Calculated properties

DFT (PBEsol) run on ordered Ta0.5Nb0.5N (P-6, No. 174), substitutional P on the N site (P_{N}) (next to 2 Nb and 3 Ta), 1 in 18 finished: substitutional energy = 3.95 eV
MACE-MPA-0 (machine-learned potential) run on KSbSe2 (P2/c, No. 13), substitutional Bi on the Se site (Bi_{Se}) (site 2 of 2), 1 in 16 finished: substitutional energy = 1.67 eV
DFT-LDA run on TiMoS2Se2 (P3m1, No. 156), substitutional P on the Se site (P_{Se}) (next to 3 Ti), 1 in 8 (remark: doubtful: it includes the strain energy of another functional's geometry) finished: substitutional energy = 1.78 eV
r2SCAN meta-GGA run on antiperovskite Na3OCl, substitutional S on the Cl site (S_{Cl}), 1 in 8 finished: substitutional energy = 2.52 eV